Calculated properties

We ran r2SCAN-D4//ωB97X-D3(BJ) on the gas-phase ion-pair formation e⁻ + Ru(EtCp)(dmpd) → Ru(dmpd)⁺ + EtCp⁻ + e⁻ (dmpd: 2,4-dimethylpentadienyl) (remark: not checked against measurements) and found that its E_th (thermochemical, 0 K) is 9.17 eV.

When a Br atom (bonded to Al, and to 2 Cu of the surface) of intact adsorbed AlBr3 on bare Cu(111) surface (coverage 1.14 per nm²) is calculated with r2SCAN on r2SCAN+rVV10 geometries, the ground-state QTAIM charge of Br is -0.64 e, the atoms-in-molecules (AIM) charge on Br with the core vacancy present and its charge counted is -0.07 e and the adsorbate's uptake of Bader electrons in response to core ionisation (overstates the charge transfer) is 0.61.

We ran DFT-r2SCAN on wurtzite-type AlN with scandium substituted on 41.7% of the cation sites ((0001) film at +2% biaxial strain, one quasi-random Al28Sc20N48 cell, single domain) (remark: not checked against measurements; functionals disagree widely) and found that its piezoelectric coefficient e33 is 3.73 C/m².

We ran BEEF-vdW on rescaled rev-vdW-DF2 geometries on substitutional N at a site 1.8 Å below the Rh(100) surface (N relaxes off the site) (remark: the same calculation in rev-vdW-DF2 missed its lab check on pure metals) and found that its ΔE_sub (N from NH3(g) − 3/2 H2(g), Rh to Rh(s)) is 1.69 eV and its energy of the impurity at this site relative to the same kind of site 3.7 Å deep (negative means more stable here) is -1.96 eV.

When polar orthorhombic (Pca21) ZrO2 with Gd on 6.25% of the cation sites, Ti on 3.12% of the cation sites and compensating vacancies on 1.56% of the O sites (stress-free, one quasi-random Zr29Gd2TiO63 cell, uniform polarization reversal through the tetragonal structure) is calculated with HSE06 on r2SCAN+rVV10 geometries (remark: 4f levels left out), the computed energy band gap (at the transition state) is 4.48 eV.

When the C–F complex (C(Al)–F(O)) in α-aluminum oxide (R-3c) (charge 0, atom: C with 3 O at 1.49 to 1.52 Å and 1 Al at 2.11 Å, part of the defect) is calculated with r2SCAN ΔSCF (remark: such values missed their lab check; less sure, as charge may have moved towards the hole), the C 1s core-level binding energy shift relative to substitutional C on the Al site in charge state +1 is -4.32 eV and the core-hole screening contribution to the C 1s binding-energy shift with respect to substitutional C_Al with charge +1 is -0.03 eV.

When Pca2₁ Hf0.5Zr0.5O2 ((101) film at -3% biaxial strain, one quasi-random Hf16Zr16O64 cell) is calculated with DFT-r2SCAN (remark: not checked against measurements), the mean static relative permittivity at constant strain is 22.3, the ε_zz^S (static, z along the film normal) is 24.3, the tr(ε_∞)/3 is 4.89, the static dielectric constant along the long a axis at fixed strain is 19.9, the ε_22(0), electronic plus ionic, at fixed strain is 22.1 and the clamped static relative permittivity along the polar axis c is 25.0.

We ran DFT-PBEsol on L12 NbZn3 (r2SCAN structure) and found that its areal ballistic conductance for transport normal to the (001) plane is 0.495 ×10¹⁵ S/m², its areal ballistic conductance for transport normal to the (110) plane is 0.510 ×10¹⁵ S/m² and its areal ballistic conductance for transport normal to the (111) plane is 0.486 ×10¹⁵ S/m².

We ran LAK + Boltzmann transport with a constant mean free path on Nb4B3C2 (Cmcm) (r2SCAN structure, axes c < a < b) (remark: the same calculation in r2SCAN missed its lab check; so anisotropic that a polycrystal's value can lie far from the mean) and found that its apparent Hall density at T = 295 K based on the magnitude of the average R_H is 1.17 ×10²² cm⁻³ and its Hall mobility per nanometre of carrier mean free path (T = 295 K) is 2.54 cm² V⁻¹ s⁻¹.

We ran r2SCAN with a full core hole on an O atom (neighbours Zn at 1.84 Å (which has 4 O), Zn at 1.97 Å (4 O), In at 2.05 Å (5 O)) in amorphous In-Ga-Zn-O (In:Ga:Zn = 1:1:4) (defect-free, quenched sample 3, 1 eV broadening, energy scale calibrated to ZnO's measured peak) (remark: not checked against measurements; a learned potential made the glass) and found that its σ_peak (O K-edge absorption, 1st of 4 peaks) is 0.74 Mb, its O K-edge absorption cross section at the 2nd of 4 peaks is 0.83 Mb, its peak absorption cross section σ_peak at the oxygen K edge (3rd peak out of 4) is 0.66 Mb and its maximum cross-section of the 4th of 4 peaks in the O K-edge absorption spectrum is 0.41 Mb.

We ran r2SCAN+rVV10 on the band of the bend of OH bonded to Ge (the lower in wavenumber of 2 such; one mode per cell) at the reacting site after the step O-H* + HfCl4 → O-HfCl3* + HCl on Ge(100)-(2×1):H,OH (one of each per dimer, OH at the same end of every dimer in a row) (1.3 nm² cell) (remark: the product may have lower forms) and found that its ω_harm is 914 1/cm and its harmonic wavenumber with deuterium substituted for hydrogen is 681 1/cm.

We ran transition-state theory on r2SCAN+rVV10 on the reaction SiHCl3 → SiHCl2* + Cl* (opening one of the surface's Si-Si bonds) on Si(100)-(2×1), with one Cl on each dimer atom (1.18 nm² cell, gas at 10 Pa) (remark: this method missed its lab check on sticking probabilities; a higher saddle may lie on the way; an unconfirmed saddle; with estimated vibrations) and found that its log10 of the forward prefactor in s⁻¹ at 250 °C, with the adsorbed state as the initial state is 11.4 and its common logarithm of the forward reaction rate coefficient (per second, from the adsorbed state) at 250 °C is -20.6.

We ran transition-state theory on ωB97M(2)//PBE0-D3(BJ) on the gas-phase reaction Sc(MeCp)3 + NH3 → Sc(MeCp)2(NH2) + MeCpH (remark: not checked against measurements; the barrier from the reactants' complex may be much higher) and found that its common logarithm of the pseudo-unimolecular rate constant in s⁻¹ at 200 °C with the co-reactant at 100 Pa is -0.9, its common logarithm of the pseudo-unimolecular rate constant in s⁻¹ at 300 °C with the co-reactant at 100 Pa is -0.3 and its common logarithm of the pseudo-unimolecular rate constant in s⁻¹ at 400 °C with the co-reactant at 100 Pa is 0.2.

We ran rev-vdW-DF2 on Ru(dmbd)(CO)3 adsorbed on Ru(0001) precovered with 0.6 dmbd per nm² (1.59 nm² cell, dmbd: 2,3-dimethylbutadiene) (remark: this method missed its lab check on clean surfaces; a ligand is bound by another atom than usual; an adsorbed state may be short-lived) and found that its shift in adsorption energy vs. the clean surface (positive if weaker) is 0.03 eV.

When an O atom (in C2H3O2; bonded to C, and to In of the surface) of reacted acetic acid (split into C2H3O2 (on In and Zn) and H (on O)) on bare, unpassivated amorphous InGaZnO4 (coverage 0.86 per nm²) is calculated with r2SCAN ΔSCF on r2SCAN+rVV10 geometries (remark: its lab check passed, but had no case like this; one small patch, and a learned potential made the glass; other products may be lower), the O 1s XPS peak position on a binding-energy scale zeroed at the adsorbate-free surface's vacuum level and calibrated with one measured line is 537.99 eV, the ΔBE(O 1s) vs. the substrate peak is 1.95 eV, the O 1s BE shift from the substrate line (initial-state part only) is 0.78 eV and the O 1s final-state shift vs. the substrate line is 1.17 eV.

When wurtzite Al0.67Sc0.33N:Ge with 6.25% cation-site substitution and 2.08% of cation sites vacant for charge compensation (stress-free, one quasi-random Al28Sc16Ge3N48 cell) is calculated with DFT-HSE06 (remark: the same calculation in r2SCAN+rVV10 missed its lab check), the electronic dielectric constant in the basal plane is 4.81 and the out-of-plane optical dielectric constant (parallel to c) is 4.99.

When a free-standing (011) film of 8 cation layers cut from monoclinic (P21/c) Hf0.5Zr0.5O2 (Hf and Zr in alternate planes, with 2 × (O replaced by 2 F) on each face per 38 Å² cell) is calculated with r2SCAN+rVV10 (remark: not checked against measurements), the γ_surf (mean of both faces, relative to the crystal and free HF and H2O at 0 K) is -0.35 J m-2, the E_form referenced to monoclinic P21/c bulk and free molecular HF and H2O at 0 K is -101.6 meV per cation, the formation energy of the F-substituted slab from the clean slab and HF with loss of H2O, per O replaced by 2 F (negative if favourable) is -2.622 eV, the absolute vacuum-level difference between the two surfaces is 0.01 eV and the ionization potential change ΔI compared with the bare slab (bulk valence band top to vacuum level, both faces averaged) is 3.34 eV.

We ran CCSD(T)//PBE0-D3(BJ) on the gas-phase reaction Sn(OtBu)2 → Sn(OtBu) + OtBu (remark: not checked against measurements) and found that its BDE at 298 K is 353.6 kJ mol⁻¹.

We ran LAK + Boltzmann transport with a constant mean free path on SrIrGe3 (I4mm) (r2SCAN structure) (remark: the same calculation in r2SCAN missed its lab check; the mean Hall coefficient's sign depends on the scattering that is assumed) and found that its normal Hall coefficient at 295 K (low field along a, negative for n-type conduction) is -1.29 ×10⁻¹⁰ m³/C, its 295 K low-field ordinary Hall coefficient (B along c, electrons negative, holes positive) is 1.86 ×10⁻¹⁰ m³/C and its ordinary ⟨R_H⟩ (295 K, B → 0, orientation average) is -0.236 ×10⁻¹⁰ m³/C.

When the reaction O-Sn(NMe2)3* → O-SnH(NMe2)2* + MeN=CH2 (β-hydride elimination; following O-H* + Sn(NMe2)4 → O-Sn(NMe2)3* + HNMe2; the grafted Sn is bonded to one O of the surface) on α-cristobalite SiO2(101) with 4.9 single Si-OH groups per nm² (1.63 nm² cell) is calculated with HSE06-D3(BJ)//r2SCAN+rVV10 (remark: not checked against measurements; other bonds change too), the reaction energy including product desorption is 1.47 eV, the E_rxn, adsorbed final state, no desorption is 0.60 eV and the desorption energy E_des (gaseous product) is 0.88 eV.

When the aqueous equilibrium [Ca(HO2)(H2O)6]⁺ ⇌ [Ca(HO2)(OH)(H2O)5] + H⁺ (ligand, in any protonation state: peroxide) is calculated with r2SCAN-D4/SMD//B3LYP-D4 with 12 explicit outer waters (remark: the same calculation in ωB97M-V/SMD missed its lab check; the method's mean absolute error on like measurements is 2.6 log units), the pK_a at 25 °C is 10.2.

When wurtzite-type ZnO with magnesium substituted on 66.7% of the cation sites ((0001) film at 0% biaxial strain, one quasi-random Mg32Zn16O48 cell) is calculated with DFT-PBEsol (remark: the same calculation in r2SCAN+rVV10 missed its lab check), the electronic dielectric constant in the basal plane is 3.48 and the out-of-plane optical dielectric constant (parallel to c) is 3.57.

We ran r2SCAN on HSE06 geometries on the Mg–H complex (Mg(Ga)–H(i)) in monoclinic gallium(III) oxide (charge +1, spin 1/2, on the Ga site with 6 O at a mean 2.00 Å, about C1 symmetry, nucleus: Mg with 6 O at 1.97 to 2.18 Å, part of the defect, 2.13 Å from the atom with the most spin) and found that its magnesium-25 quadrupole coupling constant eQV_zz/h is -9.59 MHz and its spin density integrated over the atom's Voronoi cell is -0.004 electrons.

When the gas-phase dissociation SiCpH → SiH + Cp is calculated with CCSD(T)//ωB97X-D3(BJ) (remark: not checked against measurements), the bond cleavage energy at 0 K is 3.07 eV.